rev-vdW-DF2 gives Al(CH3)2* + MoOCl3* → Al(CH3)2Cl* + MoOCl2* on Mo(110) (remark: further bonds break past the saddle) a d(Mo–Cl) at the transition state for the bond being cleaved of 2.85 Å, a forming Al-Cl bond distance at the TS of 3.67 Å, a transition-state imaginary-mode wavenumber with immobile slab atoms, sign dropped of 84 1/cm, a Bader charge on the adsorbate in the transition state (net) of -1.86 e and a ZPE(TS) − ZPE(reactant state) of 0.00 eV. rev-vdW-DF2 gives the reaction MoCl5* + H* → MoCl4* + HCl* on Si-terminated tetragonal MoSi2(112) precovered with 7.3 H per nm² (lateral cell area: 1.24 nm²) (remark: the surface itself rearranges; the layer rearranges into a higher form than its reference, and a lower one may exist; the barrier may be too low, as DFT didn't follow the whole path; DFT didn't follow the whole path) a d(Mo–Cl) at the transition state for the bond being cleaved of 3.30 Å, a forming Cl-H bond distance at the TS of 1.32 Å, a transition-state imaginary-mode wavenumber with immobile slab atoms, sign dropped of 57 1/cm, a Bader charge on the adsorbate in the transition state (net) of -1.42 e and a ZPE(TS) − ZPE(reactant state) of -0.03 eV.